Computed values

* CO2 (P42/mnm): r2SCAN+D3(BJ) (remark: doubtful) hole mass (harmonic mean over directions) 3.042 m_e
* C2H3P (Cmc21): r2SCAN+D3(BJ) hole mass (harmonic mean over directions) 2.257 m_e
* calcium vanadium oxide CaV3O8 (P21/m): GGA-PBEsol (remark: doubtful: the gap is so narrow that the bands may be inverted) hole mass (harmonic mean over directions) 1.350 m_e
* PbZnSe2 (I-42d): GGA-PBEsol (remark: doubtful: it relaxed to a cell whose proportions differ from the given one's by over 8%) hole mass (harmonic mean over directions) 1.111 m_e
* tin magnesium oxide Sn2MgO3 (Pmn21), +2% biaxial strain in the (001) plane, other dimensions held: LAK hole mass (harmonic mean over directions) 0.670 m_e, median energy of the optical transitions 4.545 eV
* BaAgSbO4 (P-42c): r²SCAN (remark: doubtful) hole mass (harmonic mean over directions) 2.471 m_e
* CsRb2I3Br6 (C2/m): PBEsol+D3(BJ) (remark: doubtful) hole mass (harmonic mean over directions) 1.019 m_e
* W4Se5Te3 (Cm), +2.4% uniaxial strain along [010]: LDA hole mass (harmonic mean over directions) 0.934 m_e
* C7H7BrN2S (P-1), at 2 GPa: SCAN+rVV10 hole mass (harmonic mean over directions) 2.393 m_e
* molybdenum diselenide (P-6m2): GGA-PBEsol hole mass (harmonic mean over directions) 1.176 m_e [expt.: MoSe2 (phase not stated): hole mass 0.67 m_e (monolayer, spin-resolved, lighter of two spin-split valence bands)]
* La3NbO7 (Pnma), +1.2% biaxial strain in the (100) plane: optPBE-vdW hole mass (harmonic mean over directions) 3.277 m_e
* Cd3Mg3S2Se4 (P3m1): N12 hole mass (harmonic mean over directions) 0.490 m_e
* CsBaBi (P4/nmm), at 3 GPa: GGA-PBEsol hole mass (harmonic mean over directions) 0.533 m_e, shear modulus (Hill average) 3.46 GPa, Young's modulus (Hill average) 9.89 GPa, elastic constant C11 29.54 GPa, elastic constant C12 17.12 GPa
* cadmium zinc telluride Cd3Zn5Te8 (R3m): r²SCAN hole mass (harmonic mean over directions) 0.313 m_e
* CaBeP2Te3Se3 (P1): r2SCAN+D3(BJ) (remark: doubtful) hole mass (harmonic mean over directions) 0.622 m_e
* C30H18 (P21/c), at 4 GPa: rVV10 (remark: doubtful) hole mass (harmonic mean over directions) 0.884 m_e
* K2Cu2STe (Amm2): r²SCAN (remark: doubtful) hole mass (harmonic mean over directions) 0.547 m_e
* Mg2ZnHgSSe3 (Pm): GGA-PBEsol hole mass (harmonic mean over directions) 0.247 m_e
* cubic calcium metasilicate perovskite, -2.25% biaxial strain in the (001) plane: AM05 (remark: doubtful) hole mass (harmonic mean over directions) 0.870 m_e
* Kr (Fm-3m): HSEsol (remark: doubtful: the result may owe much to the strain of another method's geometry) hole mass (harmonic mean over directions) 2.826 m_e
* barium niobium oxide BaNb6O16 (Amm2): r²SCAN (remark: doubtful) hole mass (harmonic mean over directions) 2.316 m_e
* ilmenite-type magnesium metagermanate, +1% uniaxial strain along [0001]: r2SCAN+rVV10 hole mass (harmonic mean over directions) 1.759 m_e
* lanthanum molybdenum nitride LaMoN3 (P21/m): r²SCAN (remark: doubtful) hole mass (harmonic mean over directions) 1.084 m_e
* NaMgYI6 (P312), on the lattice of NaMgBiI6: GGA-PBEsol hole mass (harmonic mean over directions) 0.887 m_e, shear modulus (Hill average) 6.40 GPa, Young's modulus (Hill average) 16.60 GPa, elastic constant C11 27.76 GPa, elastic constant C12 12.25 GPa
* scandium gallium aluminum nitride ScGa2AlN4 (Pm), +2.25% shear strain between [100] and [010]: GLLB-SC (remark: doubtful) hole mass (harmonic mean over directions) 0.791 m_e
* chalcopyrite BeGeN2: MS0 hole mass (harmonic mean over directions) 0.547 m_e
* BaAs2O6 (C2/c): r²SCAN (remark: doubtful) hole mass (harmonic mean over directions) 2.042 m_e
* zirconium titanium nickel silicide ZrTiNi2Si2 (P-4m2): WC (remark: doubtful) hole mass (harmonic mean over directions) 0.994 m_e
* α-oxygen (O): r2SCAN+D3(BJ) (remark: doubtful) hole mass (harmonic mean over directions) 5.394 m_e
* CdSc4Sb4Se (R3m), on the lattice of CdAl4Sb4Se: r²SCAN hole mass (harmonic mean over directions) 1.544 m_e
* carbon diselenide (Pbcn): LDA hole mass (harmonic mean over directions) 0.548 m_e
* BiS2 (C2/m), -0.8% uniaxial strain along [001]: rev-vdW-DF2 hole mass (harmonic mean over directions) 0.320 m_e, energy relative to the unstrained cell 0.268 meV/atom, uniaxial stress, positive in tension -0.369 GPa